Computed values

Crystal & Symmetry & System & Method & Work function [eV] \\
\hline
monoclinic B2 Er1 Ni2 & C2/c, monoclinic & (310) facet, outermost layer NiB₂, subsurface Er & r²SCAN & 4.2 \\